DFT results

With PET-OMat-S (machine-learned potential), we obtain for HfVRuNi (space group P4mm) a volume of 14.7 Å³ per atom.